Q: What does DFT (r2SCAN) give for Pt₃Au in contact with a-HfSiO₄ (remark: a learned potential made the glass)?
A: The work function of the parted electrode is 5.30 eV and the unrelaxed work of separation is 0.596 J/m².

Task: estimate the r²SCAN+rVV10 result for hexagonal AlN (10-10) with a tetragonal TaAs (101) overlayer.
Answer: shortest distance across 1.96 Å and interface dipole 0.985 eV

Task: estimate the PBEsol against the same mixture relaxed again result for Co3Si5P (space group P-3m1) (compare: mixture).
Answer: energy in PBEsol above the mixture of its competing phases 36 meV per atom

Task: estimate the r²SCAN+rVV10 with HSE06 band edges result for the cubic SrF₂ (111)/cubic GaAs (111)B interface, lattice match 2.
Answer: valence offset (film less substrate) -5.43 eV and conduction offset (film less substrate) 2.33 eV

Task: estimate the r²SCAN+rVV10 with HSE06 band edges result for 1L antimonene in contact with Nb₂CS₂ (remark: this method failed a lab check: a barrier's change between two contacts, against spectra).
Answer: electron barrier 1.60 eV and hole barrier -0.128 eV

Q: What does r²SCAN+rVV10 give for cubic CdS (100) with a cubic AgBr (100) overlayer?
A: The work of separation is 0.842 J/m², the shortest distance across is 2.61 Å and the interface dipole is -0.00754 eV.

Task: estimate the r²SCAN+rVV10 with HSE06 band edges result for the HfO₂ (210) (polar orthorhombic hafnia structure)/Ir (111) interface.
Answer: electron barrier 3.45 eV

Task: estimate the HSE06 + SOC result for the InₓGa₁₋ₓAs (x = 0.5625)–InAs₁₋ₓPₓ (x = 0.875) heterointerface, pseudomorphic on InP(001).
Answer: electron barrier from the first layer into the second 0.268 eV, hole barrier from the first layer into the second 0.365 eV, calculated first layer's gap 0.601 eV and calculated second layer's gap 1.23 eV

Q: What does r²SCAN+rVV10 with HSE06 band edges give for cubic Laves phase ScNi₂ (111) on cubic CdF₂ (111), lattice match 2 (remark: this method failed a lab check: a barrier's change between two metals on one substrate)?
A: The electron barrier is -0.0622 eV and the hole barrier is 5.29 eV.

Task: estimate the r²SCAN+rVV10 with HSE06 band edges result for the cubic BaO (100)/tetragonal SrMoO₄ (001) interface.
Answer: valence offset (film less substrate) 2.60 eV and conduction offset (film less substrate) 0.648 eV

Task: estimate the r²SCAN+rVV10 result for the Mg₂SiO₄ (100) (olivine type)/TiN (001) interface (remark: this method failed a lab check: a work of adhesion's change between two substrates).
Answer: work of separation 1.32 J/m², work of adhesion (at most twice the metal's surface energy) 1.32 J/m² and contact angle 105 degrees

Task: estimate the r²SCAN+rVV10 result for NaCl-type LiH (100) with a hexagonal PtSb (10-11) overlayer, lattice match 2.
Answer: shortest distance across 1.62 Å and interface dipole 2.28 eV

Q: What does DFT (r2SCAN) give for Be₂F₁₇H₄Li₂Lu₂NNaSc (space group R3)?
A: The density is 4.13 g/cm³ and the cohesive energy is 5.00 eV/atom.

Q: What does HSE06 + SOC give for GaAs0.0625Sb0.9375/In0.4375Al0.5625As0.5Sb0.5 on GaSb(001)?
A: The electron barrier from the first layer into the second is 0.124 eV, the hole barrier from the first layer into the second is 0.493 eV, the calculated first layer's gap is 0.500 eV and the calculated second layer's gap is 1.12 eV.

Q: What does HSE06 + SOC give for GaP0.3125Sb0.6875/Ge0.875Sn0.125 on In0.25Ga0.75As(110)?
A: The hole barrier from the first layer into the second is -0.114 eV, the calculated first layer's gap is 0.737 eV and the calculated second layer's gap is 0.268 eV.

Q: What does r²SCAN+rVV10 with HSE06 band edges give for cubic HfW₂ (110) on cubic AlSb (110) (remark: this method failed a lab check: a barrier's change between two metals on one substrate)?
A: The electron barrier is 0.689 eV and the hole barrier is 0.865 eV.